Simulation summary

At the r2SCAN (on a learned potential's structures, which DFT didn't relax again where its forces were small, with any size correction from that potential's own relaxations) level, Br2C3Ca3 [#63] (ion: Br, by: vacancy, directions: 1) shows a migration barrier for Br by vacancies along the easiest path of 0.56 eV.